Simulation summary

hydroxylated wurtzite ZnO(10-10), with 3.0 terminal OH, 3.0 bridging OH and 3.0 H2O per nm², reaction O-H* + BCl3 → O-BCl2* + HCl (first ligand exchange), 1.34 nm² cell by rev-vdW-DF2//r2SCAN+rVV10 (remark: not checked against measurements) → reaction energy from separated reactants to separated products, best site found -1.07 eV
reaction SiO* → O* + Si* on Si-terminated Mo3Si(110) precovered with 17.7 Si per nm², 1.35 nm² cell by r2SCAN+rVV10//rev-vdW-DF2 (remark: not checked against measurements; the surface itself rearranges; the search may have missed a lower arrangement of the layer) → ΔEr (each adsorbed species calculated separately) -0.31 eV
Ga-adatom-stabilized clean GaN(000-1)-(2×2) surface, reaction PH3(g) → PH2* + H* (dissociative adsorption; PH2 goes to the Ga adatom and H to the N rest atom) at an adatom and the nearest rest atom (bare Ga and bare N), 1.05 nm² cell by r2SCAN+rVV10 (remark: not checked against measurements) → overall reaction energy, from the separated reactants to the product -3.26 eV
the reaction N(CH3)3* → CH3N(CH2)CH3* + H* on Al/Ru-terminated RuAl(110) by rev-vdW-DF2 (remark: not checked against measurements) → ΔEr (each adsorbed species calculated separately) -0.24 eV
a-In2O3, reaction In-O + NH3 → In-NH2 + H-O of one molecule with one In-O bond, mean over 3 typical bonds by r2SCAN on r2SCAN+rVV10 geometries (remark: the same calculation in r2SCAN+rVV10 missed its lab check on reaction energies; a learned potential made the glass; the search is unsure in glasses with a metal; at some sites the attacked bond doesn't fully break; at some sites it includes a lasting rearrangement of the glass) → net reaction energy E_rxn (reference: molecule in vacuum and empty glass matrix, negative values favorable) 2.04 eV
β-Si3N4(10-10) with 4.5 × 10¹⁴ NH2/cm² and 4.5 × 10¹⁴ NH/cm², etch step (*N)3Si(NH2) + HF(g) + H2O(g) → (*N)2SiF(NH2) + *NH + H2O(g) (HF breaking the Si-N back bond, with H2O as the proton's relay), 1.32 nm² cell by RPBE//r2SCAN+rVV10 (remark: not checked against measurements) → reaction energy from separated reactants to separated products -0.17 eV, ΔE_rxn (separated reactants → separated products, best site found) -0.45 eV
a-HfAl2O5, reaction Hf-O + NH3 → Hf-NH2 + H-O of one molecule with one Hf-O bond, at one 2.12 Å bond picked as typical, with the attacked Hf bonded to 6 O, and the leaving O to 2 Al and 1 Hf at angles of 117° and 132° to the bond by r2SCAN+rVV10 (remark: this method missed its lab check on reaction energies; a learned potential made the glass; other bonds change too; the search is unsure in glasses with a metal; the attacked bond doesn't fully break) → net reaction energy E_rxn (reference: molecule in vacuum and empty glass matrix, negative values favorable) 1.85 eV
otherwise unpassivated InSb(110) surface, reaction CH3* + H* → CH4(g) (recombinative desorption) at two bonded surface atoms (In-CH3 and Sb-H), 1.80 nm² cell by rev-vdW-DF2//r2SCAN+rVV10 (remark: not checked against measurements) → reaction energy to the separated products -0.78 eV, reaction energy with products still adsorbed -0.92 eV, energy cost of desorbing the gaseous product from the surface 0.14 eV